Calculated properties

Crystal; Case; Functional; Remark; ²⁷Al isotropic hyperfine coupling constant [MHz]; ²⁷Al dipolar hyperfine coupling b (A_∥ = a_iso + 2b) [MHz]
2H-AlN; C–C defect pair (CN–CN), charge -1, spin 1/2, about Cs symmetry, nucleus: Al with 3 N at 1.89 to 1.92 Å and 1 C at 1.92 Å, 1.92 Å from the atom with the most spin, mean of 2 alike; HSE06; the isotropic part lacks core polarization; 9.40; 4.69
α-Al2O3; O–Y defect pair (O(i)–Y(Al)), charge -1, spin 1/2, about C1 symmetry, nucleus: Al with 7 O at 1.85 to 2.13 Å, 2.0 Å from the atom with the most spin; PBEsol on HSE06 geometries; "this charge is never the stable one; the isotropic part lacks core polarization"; -20.5; -1.05